Calculated properties

- rhombohedral Ga₄Te₂SeS in R3m, no. 160: r2SCAN+rVV10 atomic volume 26.6 Å3/atom
- trigonal HfPt₄Se₉Te in P3m1, no. 156, +2.4% biaxial strain parallel to (0001): HSE06+D3(BJ) computed band gap 0.00 eV
- orthorhombic Y₅SbP₄ in Immm, no. 71: MACE-MPA-0 (machine-learned potential) atomic volume 24.2 Å3/atom
- monoclinic K₂CrOCl₅ in Cm, no. 8: DFT-HSE06 computed band gap 2.37 eV